formula & system & method & remark & 0 K thermochemical threshold energy [eV] \\
\hline
the gas-phase dissociative electron attachment e⁻ + W(O)Et4 → WEt4⁻ (rearranged) + O & - & PBE0-D3(BJ)//ωB97X-D3(BJ) & not checked against measurements & 6.33 \\
gas-phase dissociative ionization e⁻ + TeH(OtBu) → TeH + OtBu⁺ (rearranged) + 2 e⁻ & - & r2SCAN-D4//ωB97X-D3(BJ) & not checked against measurements & 7.85 \\
the gas-phase ion-pair formation e⁻ + TeMe(NiPr2) → Te(NiPr2)⁺ + CH3⁻ + e⁻ & - & PBE0-D3(BJ)//ωB97X-D3(BJ) & not checked against measurements; a ground state's spin is unsure & 9.18 \\
the gas-phase dissociative electron attachment e⁻ + MgCl(NEt2) → MgCl⁻ + NEt2 & - & CCSD(T)//ωB97X-D3(BJ) & not checked against measurements & 1.54 \\
gas-phase ion-pair formation e⁻ + AcOnBu → nBu⁺ (rearranged) + OAc⁻ + e⁻ & parent molecule: butyl acetate & CCSD(T)//ωB97X-D3(BJ) & not checked against measurements & 7.73 \\
the gas-phase ion-pair formation e⁻ + CoCp(vtms) → Co(vtms)⁺ (rearranged) + Cp⁻ + e⁻ & vtms: vinyltrimethylsilane & B2GP-PLYP-D3(BJ)//ωB97X-D3(BJ) & not checked against measurements; spin-contaminated & 7.27 \\
gas-phase electron–ZrF4(C2H4) collision process yielding the ZrF3(C2H4)⁺ fragment ion, a neutral F atom and 2 free electrons & - & CCSD(T)//ωB97X-D3(BJ) & not checked against measurements & 13.16 \\
process e⁻ + Pd(OH)(Me-amd)(g) → Pd(OH)⁺(g) + Me-amd(g) + 2 e⁻ & Me-amd: N,N'-dimethylacetamidinato & B2GP-PLYP-D3(BJ)//ωB97X-D3(BJ) & not checked against measurements & 12.20 \\
gas-phase reaction BCl2(hmds) + e⁻ → BCl2⁻ + hmds & hmds: bis(trimethylsilyl)amido & B2GP-PLYP-D3(BJ)//ωB97X-D3(BJ) & not checked against measurements & 4.44 \\
the gas-phase dissociative ionization e⁻ + Nb(tBu)Cl4 → Nb(tBu)Cl3⁺ + Cl + 2 e⁻ & - & ωB97M-V//ωB97X-D3(BJ) & not checked against measurements & 9.97 \\
gas-phase dissociative ionization e⁻ + PGMEA → CH3OCH2C(CH3)OC(O)CH3⁺ + H + 2 e⁻ & parent molecule: 1-methoxy-2-propyl acetate & CCSD(T)//ωB97X-D3(BJ) & - & 10.41 \\
gas-phase dissociative ionization e⁻ + CoCp(vtms) → Co(vtms)⁺ (rearranged) + Cp + 2 e⁻ & vtms: vinyltrimethylsilane & B2GP-PLYP-D3(BJ)//ωB97X-D3(BJ) & not checked against measurements; spin-contaminated & 9.10 \\
Cl⁻ production by DEA to gas-phase SeCl(NiPr2) with Se(NiPr2) as the neutral fragment & - & PBE0-D3(BJ)//ωB97X-D3(BJ) & not checked against measurements & -0.98 \\
gas-phase dissociative ionization e⁻ + SeMe(NEt2) → Se(NEt2)⁺ + CH3 + 2 e⁻ & - & ωB97M-V//ωB97X-D3(BJ) & not checked against measurements & 9.72 \\
gas-phase ion-pair formation e⁻ + MoCl2(NMe2) → MoCl2⁻ + NMe2⁺ (rearranged) + e⁻ & - & r2SCAN-D4//ωB97X-D3(BJ) & not checked against measurements & 6.94 \\
the gas-phase dissociative electron attachment e⁻ + ScCp2H → ScCpH⁻ + Cp & - & r2SCAN-D4//ωB97X-D3(BJ) & not checked against measurements; a ground state's spin is unsure & 3.82 \\
gas-phase dissociative ionization e⁻ + Fe(dmbd)(CO)3 → Fe(CO)3 + dmbd⁺ + 2 e⁻ & dmbd: 2,3-dimethylbutadiene & ωB97M-V//ωB97X-D3(BJ) & not checked against measurements; the double hybrid and the other functionals disagree & 10.81 \\
gas-phase dissociative electron attachment e⁻ + BPhCl2 → BCl2⁻ + Ph & - & B2GP-PLYP-D3(BJ)//ωB97X-D3(BJ) & not checked against measurements & 3.91 \\
gas-phase dissociative ionization e⁻ + B(NH2)(NHtBu)2 → B(NHtBu)2⁺ + NH2 + 2 e⁻ & - & B2GP-PLYP-D3(BJ)//ωB97X-D3(BJ) & not checked against measurements & 9.85 \\
the gas-phase dissociative ionization e⁻ + Te(NH2)(NEt2) → Te(NH2)⁺ + NEt2 + 2 e⁻ & - & B2GP-PLYP-D3(BJ)//ωB97X-D3(BJ) & not checked against measurements; a ground state's spin is unsure & 9.93 \\
gas-phase dissociative electron attachment e⁻ + IrCp(CO)(thf) → IrCp(thf)⁻ (as loosely held pieces) + CO & thf: tetrahydrofuran & r2SCAN-D4//ωB97X-D3(BJ) & not checked against measurements; a ground state's spin is unsure & 2.81 \\
gas-phase dissociative electron attachment e⁻ + Mg(EtCp)(OH) → Mg(OH) + EtCp⁻ & - & PBE0-D3(BJ)//ωB97X-D3(BJ) & not checked against measurements & 1.70 \\
the gas-phase dissociative electron attachment e⁻ + YH(NMe2)2 → Y(NMe2)2 + H⁻ & - & B2GP-PLYP-D3(BJ)//ωB97X-D3(BJ) & not checked against measurements & 2.45 \\
the gas-phase ion-pair formation e⁻ + AcOtBu → (CH3)3COC(O)CH2⁺ (rearranged) + H⁻ + e⁻ & parent molecule: tert-butyl acetate & CCSD(T)//ωB97X-D3(BJ) & not checked against measurements & 11.40 \\
gas-phase dissociative ionization e⁻ + PtMe3(NH2) → PtMe2(NH2)⁺ + CH3 + 2 e⁻ & - & PBE0-D3(BJ)//ωB97X-D3(BJ) & not checked against measurements & 9.21 \\
gas-phase dissociative electron attachment e⁻ + RhCp(CO)(thf) → Rh(CO)(thf)⁻ + Cp & thf: tetrahydrofuran & ωB97M-V//ωB97X-D3(BJ) & not checked against measurements & 2.28 \\
dissociative electron attachment to gas-phase Co(SiH3)(CO)3 producing Co(CO)3⁻ and SiH3 & - & CCSD(T)//ωB97X-D3(BJ) & not checked against measurements; some of this molecule's thresholds have a large triples correction & 0.48 \\
gas-phase dissociative ionization e⁻ + Mg(NH2)(NHtBu) → Mg(NHtBu)⁺ (rearranged) + NH2 + 2 e⁻ & - & PBE0-D3(BJ)//ωB97X-D3(BJ) & not checked against measurements & 10.07 \\
gas-phase dissociative ionization e⁻ + Si(NMe2)(OEt) → Si(OEt) + NMe2⁺ (rearranged) + 2 e⁻ & - & B2GP-PLYP-D3(BJ)//ωB97X-D3(BJ) & not checked against measurements & 9.68 \\
gas-phase dissociative electron attachment e⁻ + Se(tBu)2 → Se(tBu)⁻ + tBu & - & B2GP-PLYP-D3(BJ)//ωB97X-D3(BJ) & not checked against measurements & 0.50 \\
the gas-phase dissociative ionization e⁻ + ZrF4(CO) → ZrF4 + CO⁺ + 2 e⁻ & - & CCSD(T)//ωB97X-D3(BJ) & not checked against measurements & 14.28 \\
the gas-phase ion-pair formation e⁻ + WCl5(SH) → WCl4(SH)⁺ (rearranged) + Cl⁻ + e⁻ & - & CCSD(T)//ωB97X-D3(BJ) & not checked against measurements; some of this molecule's thresholds have a large triples correction & 6.20 \\